Simulation summary

* Gd2AgZn (P4/mmm), biaxially strained by +1% in the (001) plane: r2SCAN volume 23.8 Å³/atom